Calculated properties

Q: What does hybrid DFT (HSE06) give for the point defect Oᵢ in cubic yttria (charge -1, spin 1/2, about C1 symmetry, nucleus: Y with 6 O at 2.24 to 2.30 Å, 4.21 Å from the atom with the most spin) (remark: this charge is never the stable one; the isotropic part lacks core polarization)?
A: The ⁸⁹Y Fermi contact coupling a_iso is -3.33 MHz and the A_dip(⁸⁹Y) (A∥ = A_iso + 2A_dip) is -1.34 MHz.